First-principles data

crystal, symmetry, system, theory, remark, result, lab value
CoFe, Cmmm, -1% biaxial strain in the (001) plane, DFT (PBEsol), -, magnetic moment 2.2 μ_B/atom, unstrained CoFe (Pm-3m): saturation moment per atom = 2.5 μB (0 K)
KLaHf2O6, I-42m, -, DFT (PBEsol), -, volume 13 Å³ per atom, -
CGe2O6, C2, "+1.6% biaxial strain in the (001) plane, other dimensions held", DFT (PBEsol), -, nearest-neighbor distance averaged over all atoms 1.551 Å; minimum distance from C to its nearest neighbors 1.397 Å; longest C bond length in the first coordination shell 1.401 Å, -
δ′-Al3Li, -, -, DFT (PBEsol), -, theoretical density 2.284 g/cm³; nearest-neighbor distance averaged over all atoms 2.827 Å; unit-cell edge length a 3.998 Å; average distance from the Al site to its 12 nearest neighbors 2.827 Å, "a = 4.01 Å (δ' (L1_2), precipitate in Al-Li alloys)"
Al3As6B2Ga, Cm, -0.5% biaxial strain in the (001) plane, DFT (PBE), -, orientationally averaged effective hole mass (harmonic average) 0.210 m₀; E_strained − E_unstrained 0.544 meV/atom; ⟨σ_∥⟩ (tension positive) -0.790 GPa, -
Li2NbO6Ta, R3, R3 order with 77% unlike pairs, DFT (r2SCAN), doubtful: it includes the strain energy of another functional's geometry, formation enthalpy -2.9 eV atom⁻¹, -
In2AlPSb2, C2/m, -, DFT (PBE), -, formation enthalpy 0.0 eV atom⁻¹, -
CoGeMo, P-62m, -, DFT (PBEsol), -, formation enthalpy -0.2 eV atom⁻¹, -
MoO8TaV2, Cmmm, -, DFT (LDA), -, DOS within ~0.4 eV of E_F 0.624 states/eV per atom; spin polarization ratio near the Fermi energy 43.36 %; largest local magnetic moment (spin contribution) 1.265 Bohr magnetons, -
ordered Zr0.5Ti0.5S2, P-3m1, +2.4% biaxial strain in the (0001) plane, MACE-MPA-0+D3(BJ) (machine-learned potential), -, wavenumber of the lowest-lying optical phonon at the Brillouin zone centre (negative if imaginary) -75.87 cm^-1, -
RbAlF4 (rubidium tetrafluoroaluminate), P4/mmm, -, DFT (r2SCAN), -, formation enthalpy -3.7 eV atom⁻¹, -
Ti5Al2C3, R-3m, "-3% biaxial strain in the (0001) plane, other dimensions held", DFT (LDA), -, DOS within ~0.2 eV of E_F 0.356 states/eV per atom, -
Fe2RhV, R-3m, -, DFT (PBE), -, unit-cell edge length a 5.194 Å; c-axis lattice parameter 18.66 Å, -
Mo2NbW2, Fmmm, "+2% biaxial strain in the (100) plane, other dimensions held", DFT (PBEsol), -, calculated energy gap 0.0 eV, -
AlAs2B5N4, P3m1, on the lattice of AlB5N4P2, r2SCAN+rVV10, -, DOS within ~0.4 eV of E_F 0.254 states/eV per atom, -
SSe2Sr3, P-6m2, -, r2SCAN+D4, doubtful: it includes the strain energy of another functional's geometry, formation enthalpy -2.3 eV atom⁻¹, -
ordered W0.5Mo0.5O3, Pmma, -1% biaxial strain in the (100) plane, DFT (PBE), -, calculated min. direct gap 0.204 eV, -
Fe4Co3Ni, P4/mmm, -, revPBE, -, DOS within ~0.2 eV of E_F 0.981 states/eV per atom; spin polarization ratio near the Fermi energy -68.60 %; largest local magnetic moment (spin contribution) 2.811 Bohr magnetons, -
CaSb2O6 (calcium metaantimonate), P-31m, on the lattice of PbSb2O6, revTPSS, -, calculated min. direct gap 3.121 eV, -
ZrSiO4 (zirconium orthosilicate), Cmmm, -, HSE06@PBE, -, calculated energy gap 3.3 eV, ZrSiO4 (amorphous): band gap = 6.0 eV
karelianite (vanadium trioxide), -, -, DFT (r2SCAN), -, largest local magnetic moment (spin contribution) 1.230 Bohr magnetons, ordered moment = 1.2 μB (for V)
HfS6SnZr, P3m1, +2% biaxial strain in the (0001) plane, rev-vdW-DF2, -, calculated min. direct gap 1.315 eV, -
NaCl (table salt), P63/mmc, -, HSE06@PBE, -, calculated energy gap 5.6 eV, "NaCl (NaCl structure, Fm-3m): band gap = 8.5 eV (approximate value)"
K2AgVS4, Fddd, on the lattice of K2AgVSe4, DFT (PBE), -, calculated energy gap 1.3 eV, -